Computed values

Q: What does HSE give for indium oxide (InO) (space group I4/mmm, #139) (+2% biaxial strain in the (001) plane, other dimensions held)?
A: The theoretical band gap is 1.25 eV.

Task: estimate the HSE result for CuAlSSe (space group Cc, #9).
Answer: theoretical band gap 2.69 eV